{"formula": "ordered In0.5Al0.5P", "sg": "P-4m2", "case": "substitutional tin on the phosphorus site", "xc": "r²SCAN", "distance from the Sn atom to its nearest neighbour, Al (charge +2) [Å]": 2.65, "displacement of the Sn atom from the lattice site (charge +2) [Å]": 0.28, "distance from the Sn atom to its nearest neighbour, Al (charge +1) [Å]": 2.59, "displacement of the Sn atom from the lattice site (charge +1) [Å]": 0.24, "distance from the Sn atom to its nearest neighbour, Al (charge 0) [Å]": 2.57, "displacement of the Sn atom from the lattice site (charge 0) [Å]": 0.14}